Rb3UCl6 (P21/c) / r²SCAN+U shifted to the HSE06 gap / n_∞: 1.63 / electronic dielectric constant: 2.64 / index of refraction at 589 nm: 1.66 / long-wavelength Δn: 0.007 / birefringence Δn at 589 nm: 0.008 / reciprocal dispersive power: 20
monoclinic RbKCuBr4 (P21/m, monoclinic) / r²SCAN+rVV10 shifted to the HSE06 gap / n_∞: 2.00 / electronic dielectric constant: 4.01 / index of refraction at 589 nm: 2.31 / long-wavelength Δn: 0.555 / birefringence Δn at 589 nm: 1.270 / direct absorption edge (α = 1 μm⁻¹): 1.85 eV
monoclinic Sr4PbCeO8 (P2/m, monoclinic) / r²SCAN shifted to the HSE06 gap / n_∞: 2.00 / electronic dielectric constant: 4.00 / index of refraction at 589 nm: 2.07 / long-wavelength Δn: 0.050 / birefringence Δn at 589 nm: 0.057 / reciprocal dispersive power: 19
Co3(C4O4)2(OH)2 (C2/m) / r²SCAN shifted to the HSE06 gap / n_∞: 1.72 / electronic dielectric constant: 2.95 / index of refraction at 589 nm: 1.77 / long-wavelength Δn: 0.163 / birefringence Δn at 589 nm: 0.168 / reciprocal dispersive power: 17
monoclinic C3H2KN5O5 (P21/c, monoclinic) / r²SCAN+rVV10 shifted to the HSE06 gap / n_∞: 1.80 / electronic dielectric constant: 3.23 / index of refraction at 589 nm: 1.87 / long-wavelength Δn: 0.255 / birefringence Δn at 589 nm: 0.263 / reciprocal dispersive power: 13
monoclinic CoBrF (C2/m, monoclinic) / r²SCAN+U+rVV10 shifted to the HSE06 gap / n_∞: 1.85 / electronic dielectric constant: 3.44 / index of refraction at 589 nm: 1.89 / long-wavelength Δn: 0.026 / birefringence Δn at 589 nm: 0.029 / reciprocal dispersive power: 30
tetragonal Cs3Pb2Cl7 (I4/mmm, tetragonal) / r²SCAN shifted to the HSE06 gap + SOC / n_∞: 1.89 / electronic dielectric constant: 3.55 / index of refraction at 589 nm: 2.08 / long-wavelength Δn: 0.043 / birefringence Δn at 589 nm: 0.177 / direct absorption edge (α = 1 μm⁻¹): 2.08 eV
monoclinic Bi2SeCl2 (C2/m, monoclinic) / r²SCAN+rVV10 shifted to the HSE06 gap / n_∞: 2.91 / electronic dielectric constant: 8.45 / index of refraction at 589 nm: 3.45 / long-wavelength Δn: 0.178 / birefringence Δn at 589 nm: 0.572 / direct absorption edge (α = 1 μm⁻¹): 1.65 eV
EuB4O7 (Pmn21) / r²SCAN shifted to the HSE06 gap / n_∞: 1.73 / electronic dielectric constant: 3.01 / index of refraction at 589 nm: 1.75 / long-wavelength Δn: 0.004 / birefringence Δn at 589 nm: 0.004 / reciprocal dispersive power: 70
monoclinic RbICl6 (C2/c, monoclinic) / r²SCAN shifted to the HSE06 gap + SOC / n_∞: 2.27 / electronic dielectric constant: 5.16 / index of refraction at 589 nm: 2.55 / long-wavelength Δn: 0.045 / birefringence Δn at 589 nm: 0.077 / direct absorption edge (α = 1 μm⁻¹): 2.73 eV
monoclinic strontium cobalt tungstate (P21/c, monoclinic) / r²SCAN+U shifted to the HSE06 gap / n_∞: 2.14 / electronic dielectric constant: 4.60 / index of refraction at 589 nm: 2.22 / long-wavelength Δn: 0.005 / birefringence Δn at 589 nm: 0.005 / reciprocal dispersive power: 20
monoclinic C6H14N4O2 (C2/c, monoclinic) / r²SCAN+rVV10 shifted to the HSE06 gap / n_∞: 1.62 / electronic dielectric constant: 2.64 / index of refraction at 589 nm: 1.64 / long-wavelength Δn: 0.132 / birefringence Δn at 589 nm: 0.138 / reciprocal dispersive power: 56
trigonal LiDyTe2 (P-3m1, trigonal) / r²SCAN+rVV10 shifted to the HSE06 gap / n_∞: 2.83 / electronic dielectric constant: 8.03 / index of refraction at 589 nm: 3.37 / long-wavelength Δn: 0.115 / birefringence Δn at 589 nm: 0.290 / direct absorption edge (α = 1 μm⁻¹): 2.37 eV
monoclinic PdGa2I8 (C2/m, monoclinic) / r²SCAN+rVV10 shifted to the HSE06 gap / n_∞: 2.29 / electronic dielectric constant: 5.26 / index of refraction at 589 nm: 2.78 / long-wavelength Δn: 0.315 / birefringence Δn at 589 nm: 0.873 / direct absorption edge (α = 1 μm⁻¹): 2.09 eV
CuCd2InS4 (I-42m) / r²SCAN shifted to the HSE06 gap / n_∞: 2.49 / electronic dielectric constant: 6.21 / index of refraction at 589 nm: 2.64 / long-wavelength Δn: 0.043 / birefringence Δn at 589 nm: 0.110 / direct absorption edge (α = 1 μm⁻¹): 1.51 eV
monoclinic SrFeF5 (C2/c, monoclinic) / r²SCAN+U shifted to the HSE06 gap / n_∞: 1.46 / electronic dielectric constant: 2.14 / index of refraction at 589 nm: 1.48 / long-wavelength Δn: 0.031 / birefringence Δn at 589 nm: 0.035 / reciprocal dispersive power: 48